Calculated properties

Formula; Case; Functional; Effective coordination number of Ba; Mean bond length of Ba [Å]; Effective coordination number of O; Mean bond length of O [Å]
non-polar orthorhombic (Pbcn) Hf0.5Zr0.5O2 with Ba on 3.12% of the cation sites and Ta on 6.25% of the cation sites; stress-free, one quasi-random Zr15Hf14Ta2BaO64 cell; r2SCAN+rVV10; 6.5; 2.515; 2.8; 2.081